Relaxed structures from a DFT study of CH3OH adsorbed on Rh(111) precovered with 1.3 hfac per nm²

They can include metastable forms and reference structures, such as a clean host or a free molecule. Learned potentials proposed many of the starting structures, and made any amorphous part.

A slab (C11F12H6O5Rh100), relaxed in rev-vdW-DF2 with the first 50 atoms held:
134
Lattice="13.4753 0 0 -6.7377 11.67 0 0 0 25" pbc="T T F"
Rh 0 1.556 6
Rh 2.695 1.556 6
Rh 5.39 1.556 6
Rh 8.085 1.556 6
Rh 10.78 1.556 6
Rh -1.347 3.89 6
Rh 1.348 3.89 6
Rh 4.043 3.89 6
Rh 6.738 3.89 6
Rh 9.433 3.89 6
Rh -2.695 6.224 6
Rh 0 6.224 6
Rh 2.695 6.224 6
Rh 5.39 6.224 6
Rh 8.085 6.224 6
Rh -4.043 8.558 6
Rh -1.347 8.558 6
Rh 1.348 8.558 6
Rh 4.043 8.558 6
Rh 6.738 8.558 6
Rh -5.39 10.892 6
Rh -2.695 10.892 6
Rh 0 10.892 6
Rh 2.695 10.892 6
Rh 5.39 10.892 6
Rh 1.348 0.778 8.2
Rh 4.043 0.778 8.2
Rh 6.738 0.778 8.2
Rh 9.433 0.778 8.2
Rh 12.128 0.778 8.2
Rh 0 3.112 8.2
Rh 2.695 3.112 8.2
Rh 5.39 3.112 8.2
Rh 8.085 3.112 8.2
Rh 10.78 3.112 8.2
Rh -1.347 5.446 8.2
Rh 1.348 5.446 8.2
Rh 4.043 5.446 8.2
Rh 6.738 5.446 8.2
Rh 9.433 5.446 8.2
Rh -2.695 7.78 8.2
Rh 0 7.78 8.2
Rh 2.695 7.78 8.2
Rh 5.39 7.78 8.2
Rh 8.085 7.78 8.2
Rh -4.043 10.114 8.2
Rh -1.347 10.114 8.2
Rh 1.348 10.114 8.2
Rh 4.043 10.114 8.2
Rh 6.738 10.114 8.2
Rh 1.349 2.33 10.345
Rh -0.007 4.669 10.35
Rh 2.696 4.673 10.346
Rh 5.397 4.67 10.348
Rh -2.703 9.33 10.348
Rh 5.386 0 10.35
Rh 8.092 0.01 10.374
Rh -1.334 2.317 10.387
Rh 4.015 2.322 10.393
Rh 6.749 2.329 10.374
Rh 9.44 2.339 10.394
Rh 8.087 4.673 10.368
Rh 10.762 4.655 10.367
Rh -1.354 6.997 10.351
Rh 1.343 7.008 10.353
Rh 4.055 7.01 10.356
Rh 6.762 7.001 10.424
Rh 9.428 6.995 10.365
Rh -0.031 9.325 10.393
Rh 2.694 9.34 10.352
Rh 5.402 9.338 10.376
Rh 8.079 9.31 10.402
Rh -4.048 11.662 10.354
Rh 4.066 11.654 10.389
Rh 6.739 11.658 10.362
Rh 0.004 1.647 12.549
Rh 5.372 1.566 12.518
Rh 10.799 1.556 12.515
Rh -1.34 3.913 12.516
Rh 4.033 3.914 12.519
Rh 6.695 3.892 12.504
Rh 1.357 3.951 12.508
Rh 0.024 6.233 12.514
Rh 2.7 6.24 12.519
Rh 5.367 6.216 12.525
Rh -4.023 8.627 12.539
Rh 1.333 8.562 12.521
Rh 4.006 8.554 12.517
Rh -2.664 10.939 12.51
Rh 0.003 10.899 12.521
Rh 2.689 10.884 12.519
Rh 8.071 1.539 12.602
Rh 2.674 1.587 12.599
Rh 9.439 3.897 12.57
Rh -2.654 6.205 12.55
Rh -1.365 8.57 12.605
Rh 6.739 8.565 12.577
Rh -5.359 10.9 12.554
Rh 8.097 6.212 12.759
Rh 5.401 10.911 12.762
O 1.247 1.315 14.244
O -2.785 8.275 14.252
C -2.998 6.912 14.469
C -5.69 11.618 14.473
O 9.087 4.17 14.6
O 6.441 8.877 14.568
O 8.308 1.646 14.738
C 9.018 6.628 14.667
C 6.328 11.323 14.675
C 8.427 5.324 14.759
C 5.768 10.003 14.755
H 8.47 2.619 14.92
H 8.453 7.448 15.129
H 12.505 0.455 15.171
F 3.826 8.721 15.334
F -3.454 11.46 15.348
H 6.328 1.463 15.441
F 6.471 4.078 15.362
F -0.787 6.853 15.402
H 0.622 11.661 15.494
C 7.339 1.078 15.645
C -2.061 6.421 15.587
C -4.758 11.174 15.613
F -2.025 5.078 15.698
C 7.221 5.174 15.694
F 6.404 6.238 15.71
C 4.554 9.814 15.677
F 3.716 10.881 15.686
F -4.841 9.859 15.883
H 7.638 1.318 16.675
F 1.658 0.172 16.752
F -2.476 6.916 16.783
F 4.98 9.625 16.948
F 7.661 4.963 16.96

A slab (C11F12H6O5Rh100), relaxed in rev-vdW-DF2 with the first 50 atoms held:
134
Lattice="13.4753 0 0 -6.7377 11.67 0 0 0 25" pbc="T T F"
Rh 0 1.556 6
Rh 2.695 1.556 6
Rh 5.39 1.556 6
Rh 8.085 1.556 6
Rh 10.78 1.556 6
Rh -1.347 3.89 6
Rh 1.348 3.89 6
Rh 4.043 3.89 6
Rh 6.738 3.89 6
Rh 9.433 3.89 6
Rh -2.695 6.224 6
Rh 0 6.224 6
Rh 2.695 6.224 6
Rh 5.39 6.224 6
Rh 8.085 6.224 6
Rh -4.043 8.558 6
Rh -1.347 8.558 6
Rh 1.348 8.558 6
Rh 4.043 8.558 6
Rh 6.738 8.558 6
Rh -5.39 10.892 6
Rh -2.695 10.892 6
Rh 0 10.892 6
Rh 2.695 10.892 6
Rh 5.39 10.892 6
Rh 1.348 0.778 8.2
Rh 4.043 0.778 8.2
Rh 6.738 0.778 8.2
Rh 9.433 0.778 8.2
Rh 12.128 0.778 8.2
Rh 0 3.112 8.2
Rh 2.695 3.112 8.2
Rh 5.39 3.112 8.2
Rh 8.085 3.112 8.2
Rh 10.78 3.112 8.2
Rh -1.347 5.446 8.2
Rh 1.348 5.446 8.2
Rh 4.043 5.446 8.2
Rh 6.738 5.446 8.2
Rh 9.433 5.446 8.2
Rh -2.695 7.78 8.2
Rh 0 7.78 8.2
Rh 2.695 7.78 8.2
Rh 5.39 7.78 8.2
Rh 8.085 7.78 8.2
Rh -4.043 10.114 8.2
Rh -1.347 10.114 8.2
Rh 1.348 10.114 8.2
Rh 4.043 10.114 8.2
Rh 6.738 10.114 8.2
Rh 2.69 0.001 10.344
Rh 5.397 0.004 10.342
Rh -2.692 9.331 10.343
Rh 8.093 0.013 10.373
Rh 1.336 2.329 10.366
Rh 4.02 2.325 10.393
Rh 6.754 2.336 10.371
Rh 9.436 2.348 10.394
Rh 12.124 2.329 10.35
Rh -0.006 4.663 10.354
Rh 2.693 4.667 10.353
Rh 5.397 4.675 10.353
Rh 8.087 4.683 10.369
Rh 10.763 4.659 10.374
Rh -1.351 6.995 10.353
Rh 1.345 7.001 10.354
Rh 4.056 7.01 10.358
Rh 6.765 7.022 10.437
Rh 9.431 7 10.361
Rh -5.386 9.338 10.423
Rh -0.025 9.322 10.392
Rh 2.696 9.338 10.354
Rh 5.399 9.346 10.381
Rh 4.056 11.665 10.37
Rh 6.735 11.665 10.359
Rh 5.4 1.567 12.516
Rh 10.782 1.561 12.499
Rh -1.327 3.889 12.518
Rh 1.355 3.913 12.52
Rh 4.033 3.899 12.524
Rh 6.699 3.896 12.505
Rh 0.031 6.218 12.516
Rh 2.703 6.224 12.524
Rh 5.373 6.226 12.53
Rh 4.008 8.541 12.521
Rh -4.005 8.616 12.532
Rh 1.341 8.553 12.522
Rh -5.311 10.9 12.512
Rh -2.634 10.93 12.496
Rh 0.009 10.895 12.52
Rh 2.688 10.879 12.516
Rh 2.708 1.546 12.585
Rh 8.075 1.543 12.603
Rh -0.006 1.594 12.602
Rh 9.439 3.903 12.575
Rh -2.647 6.2 12.557
Rh -1.347 8.562 12.603
Rh 6.755 8.596 12.604
Rh 5.355 10.913 12.701
Rh 8.098 6.224 12.759
O -2.784 8.283 14.246
O 1.679 0.323 14.297
C 0.449 0.877 14.526
C -2.997 6.92 14.47
O 6.838 9.346 14.547
O 9.071 4.186 14.603
C 12.727 0.016 14.655
O 8.326 1.654 14.743
C 9.018 6.645 14.667
C 5.867 10.24 14.7
C 8.417 5.345 14.757
H 8.478 2.629 14.922
H 11.893 0.542 15.129
H 8.46 7.471 15.13
F 4.302 8.488 15.244
F 1.516 2.85 15.399
F 6.447 4.123 15.366
F -0.783 6.831 15.395
H 6.356 1.482 15.472
H 0.636 11.669 15.496
C 0.524 1.956 15.62
C -2.068 6.44 15.598
C 4.736 9.723 15.612
F 3.649 10.538 15.646
C 7.366 1.084 15.658
F -0.637 2.641 15.738
F -2.07 5.103 15.748
C 7.207 5.213 15.687
F 6.4 6.289 15.687
H 7.681 1.31 16.687
F 0.775 1.377 16.823
F -2.463 6.983 16.781
F 5.197 9.615 16.878
F 7.637 5.016 16.959
